Computed values

β-gallium oxide, Mg_Ga–Si_Ga complex, charge +1, spin 1/2, on the Ga site with 4 O at a mean 1.84 Å and the Ga site with 6 O at a mean 2.00 Å, about C1 symmetry, nucleus: Ga with 6 O at 1.94 to 2.09 Å, 2.09 Å from the atom with the most spin
functional: DFT-HSE06
remark: the isotropic part lacks core polarization
A_iso(⁶⁹Ga): -43.9 MHz
anisotropic part (A∥ − a_iso)/2 of the ⁶⁹Ga hyperfine interaction: -0.44 MHz

a-In-Zn-O (cation ratio In:Zn = 2:1), O atom (neighbours Zn at 1.96 Å (which has 4 O), Zn at 2.00 Å (5 O), In at 2.14 Å (4 O), In at 2.42 Å (6 O)), undefected host, quenched structure no. 7, broadening width 1 eV, energies corrected to reproduce the experimental peak in ZnO
functional: r2SCAN with half a core hole
remark: not checked against measurements; a learned potential made the glass
oxygen K-edge photoabsorption cross section at peak 1 of 3: 1.02 Mb
O K-edge absorption cross section at the 2nd of 3 peaks: 0.91 Mb
σ_abs at the 3rd of 3 O K-edge peaks: 0.75 Mb

α-cristobalite SiO2(101) surface with 4.9 single silanol groups/nm², reaction Sn-O-H* + SiH(NMe2)3 → Sn-O-SiH(NMe2)2* + HNMe2 (next cycle's ligand exchange; following O-H* + SnCl4 → O-SnCl3* + HCl and then O-SnCl3* + H2O → O-SnCl2(OH)* + HCl and then O-SnCl2(OH)* + H2O → O-SnCl(OH)2* + HCl and then O-SnCl(OH)2* + H2O → O-Sn(OH)3* + HCl; the grafted Sn is bonded to one O and one OH of the surface), A_cell = 1.63 nm²
functional: r2SCAN+rVV10
remark: not checked against measurements; the starting surface has a lower form
ΔE from infinitely separated reactants to infinitely separated products: -1.37 eV
ΔE_rxn (separated reactants → separated products, best site found): -1.45 eV
net energy change for adsorption plus surface reaction, starting from separated reactants and excluding product desorption: -2.11 eV
desorption energy of the gas-phase product: 0.74 eV

ordinary Si–O bond in the vicinity of the interface of amorphous La2O3 on amorphous SiO2, 2.7 Å into the amorphous SiO2 from interface 1, total charge 0, reaction: among the atoms of Si-O + HF, a step that breaks La-F, La-O, La-O, La-O, La-F, O-Si and O-H and forms La-O, La-O, La-O, La-O, La-H, O-H and Si-F
functional: RPBE
remark: one path at one site in one model; may include a change elsewhere in the stack; not checked against measurements
formation energy of the initial state from the neutral site and gas-phase HF: -0.57 eV
final-state energy relative to the isolated neutral site and gas-phase HF: -0.19 eV

amorphous InGaZnO4 generated with a cooling rate of 3 K/ps, O atom (neighbours Zn at 1.85 Å (which has 3 O), In at 2.10 Å (4 O), Ga at 2.14 Å (5 O), In at 2.19 Å (6 O); 2.54 Å from the defect) at an O vacancy with one H 2.8 Å away (charge 0; as H on metal; the missing O was bonded to 1 Ga and 3 Zn; the metals nearest to the vacant site are Zn at 1.9 Å, In at 2.2 Å, Zn at 2.6 Å, Zn at 2.7 Å and Zn at 3.1 Å)
functional: DFT-r2SCAN
remark: a learned potential made the glass; it may ionize in a larger cell; this form is never the stable one in HSE06
s-projected atomic spin population (PAW sphere): 0.005 electrons
on-site p spin magnetisation within the PAW radius: 0.041 electrons

a-In-Ga-O (cation ratio In:Ga = 2:1), O atom (bonded to 3 In and 1 Ga; 3.09 Å from the defect) at an O vacancy (charge +2; the missing O was bonded to 2 In and 1 Ga; nearest metals Ga at 2.6 Å, In at 2.6 Å, In at 2.8 Å, In at 3.2 Å and In at 3.4 Å)
functional: DFT-r2SCAN
remark: such values missed their lab check; a learned potential made the glass; includes a lasting rearrangement of the glass
¹⁷O quadrupole coupling constant (C_Q): 3.04 MHz
ηQ: 0.77

supported Ru_4 cluster on a single layer of MoTe2, lowest-lying isomer found, unreacted with the support
functional: rev-vdW-DF2
remark: the same calculation in r2SCAN+rVV10 missed its lab check; an atom lies within the surface; includes the cost of raising sunken adatoms to the surface; rests on an intact structure that is metastable against reacting with the surface
cluster binding energy per atom vs. separated adatoms on the surface (positive = bound): -0.23 eV
energy to remove one atom from the cluster as an isolated adatom: 1.16 eV

F-43m BP containing 6.7×10²⁰ cm⁻³ of Ge_P defects (1.56% of P sites), neutral dopants in a periodic supercell, undoped r2SCAN lattice parameters, without SOC
functional: TASK on r2SCAN geometries
remark: the same calculation in HSE06 missed its lab check
optical hole mass with EF shifted rigidly in the undoped host bands to give the same hole count: 0.354 m₀
bare plasma frequency ωp of the pristine host under rigid-band p-type doping to the same carrier density: 1.62 eV

clean anatase-TiO2(101) slab, surface Ti atom (bonded to 5 O, and to C of the adsorbate; 0.7 Å below the adsorbate-free surface's top heavy atom) beside intact adsorbed pyrrole, 0.86 nm⁻² coverage
functional: r2SCAN on r2SCAN+rVV10 geometries
remark: less sure, as electrons probably drifted into a level that the hole pulls down
Bader charge on core-ionised Ti, counting the hole's positive charge: 2.04 e

zinc-blende silicon carbide, Ag_Si, 3C polytype, charge 0, spin 3/2, about Td symmetry, nucleus: Ag with 4 C at 2.14 Å, part of the defect and with the most spin
functional: r2SCAN on HSE06 geometries
remark: transition-metal guests' couplings missed their lab check; the orbital term is left out, and may be large
b(¹⁰⁷Ag) (A∥ = a + 2b): 0.00 MHz

gaseous GaMe2Ph, name: dimethyl(phenyl)gallium
functional: binary-encounter-Bethe (BEB) theory on G0W0 levels//ωB97X-D3(BJ)
remark: not checked against measurements
electron energy E_max at peak ionization cross section: 72 eV

elementary step cyclo[CH(O)CHCH2CH2CHCH]* + O* -> cyclo[CH(O)CHCHCH2CHCH]* + OH* on the Ir(100) surface
functional: rev-vdW-DF2
remark: this method missed its lab check
reaction barrier referenced to the separately adsorbed reactants: 1.11 eV